DFT results

At the PBEsol level, randomly placed Zr atoms on Mo sites in Mo [Im-3m] (3.0 per 100 lattice sites) shows a density of states at the Fermi level of 0.53 states/(eV atom).
At the LDA on PBEsol geometries level, amorphous Ni60Al15O25 (a-Ni60Al15O25) (melt-quench structure, spins initialised parallel) (remark: its elements have begun to separate, so it may depend on the cell's size; a learned potential made the glass) shows a density of states at the Fermi level of 1.1 states/(eV atom).
At the PBEsol level, amorphous Ru36W24C40 (a-Ru36W24C40) (quenched from the melt) (remark: some light atoms bonded to each other; not fully relaxed; a learned potential made the glass) shows a density of states at the Fermi level of 0.51 states/(eV atom).
According to r²SCAN on PBEsol geometries, Pt randomly substituted for Ir in iridium (Ir) [Fm-3m, #225] (concentration of 5.8 per 100 host sites) has a density of states at the Fermi level of 0.87 states/(eV atom).